InNi<sub>2</sub>Pd (space group P4/mmm) was studied in BLYP, where its net magnetic moment μ equals 0.2 μB per atom. PtSnHf<sub>2</sub>S<sub>8</sub> (space group P3m1) was studied in HLE17, where its reciprocal of the direction-averaged inverse hole effective mass equals 3.309 m_0. Zn<sub>2</sub>BeTe<sub>3</sub> (space group P3m1) (at 1 GPa) was studied in HISS, where its calculated smallest valence-to-conduction band gap at the same k-point equals 3.236 eV. HgRb<sub>2</sub>GeSe<sub>4</sub> (space group I-42m) was studied in PET-OMAD-S (machine-learned potential), where its formation energy from the elements equals -0.7 eV atom⁻¹.